CdBeSe₂ [Pmc2₁, orthorhombic], As_{Se} (site 1 of 2), substituted fraction x = 1/16
functional: HSE06
calculated widest gap near the Fermi level: 2.268 eV
calculated gap between filled and empty levels: 0.000 eV

UOS (uranium(IV) oxysulfide) [P4/nmm, tetragonal]
functional: r²SCAN
remark: doubtful: it includes the strain energy of another functional's geometry
formation energy: -2.84 eV/atom

Sr2Cu4GeAs3 [C222], La substituting for Sr, 1 in 6
functional: r²SCAN
lattice constant a: 6.006 Å
lattice constant b: 6.005 Å
lattice constant c: 10.23 Å
mean distance from the doped site to its 16 nearest neighbours: 3.277 Å
change in volume per atom: -0.246 %

Ni₉V₂Ge [P4/mmm, tetragonal], Va_{Ni}⁰ (site 2 of 4), supercell of 48 atoms
functional: r2SCAN+rVV10
density of states within about 0.4 eV of the Fermi level: 0.838 states/eV per atom
spin polarisation near the Fermi level: 39.50 %
net spin moment of the cell: 6.388 μB
largest spin moment on one atom: 0.804 μB

Al₅CuMn₄ [P4/mmm, tetragonal]
functional: GGA-PBEsol
lattice constant a: 2.751 Å
lattice constant c: 16.82 Å
density: 5.454 g/cm³
mean distance to the nearest neighbour: 2.563 Å
shortest distance between two atoms: 2.547 Å

GaIn₅P₄Sb₂ [Cm, monoclinic], Mg_{In} (site 2 of 5), substituted fraction x = 1/15
functional: r²SCAN
substitution energy: -0.10 eV

Ga3AlSeTe5 [Cm], (010) surface, 4.1 Å film
functional: HSE06
calculated band gap: 2.33 eV

Al₂Ta₂Hf [P4/mbm, tetragonal]
functional: HISS
calculated band gap: 0.00 eV

Mn2Ge [I4/mmm]
functional: PET-OMat-S (machine-learned potential)
volume: 13.5 Å³/atom

InAl4P3Sb2 [R3m], Cd substituting for In, 1 in 4
functional: PET-OMAD-S (machine-learned potential)
substitution energy: 0.44 eV

Zr2TiNb2N5 [I4mm], (110) surface, 6.6 Å film
functional: r²SCAN
remark: doubtful: the cell's symmetry or starting geometry may have kept it from a lower structure
density of states within about 0.2 eV of the Fermi level: 0.393 states/eV per atom

hexagonal delafossite CuScO₂, substitutional vanadium on the Cu site, doped with 5.56% vanadium
functional: r²SCAN
lattice constant a: 3.219 Å
lattice constant c: 11.36 Å
mean distance from the doped site to its 2 nearest neighbours: 1.828 Å
change in volume per atom: 0.281 %

GaIn₂NSb₂ [P3m1, trigonal]
functional: vdW-DF-cx
calculated band gap: 0.00 eV

MgSn4ZnO6, neutral Mg-on-Sn antisite (site 3 of 4) in a sheet, 36-atom cell
functional: HSE06
remark: doubtful
ionization energy: 5.59 eV

NiSrGe₃ [I4mm, tetragonal]
functional: GGA-PBEsol
density of states within about 0.4 eV of the Fermi level: 0.331 states/eV per atom

AlAuV₄C₂ [P6̄m2, hexagonal]
functional: GGA-PBEsol
lowest optical phonon at the zone centre (negative if imaginary): 86.75 cm⁻¹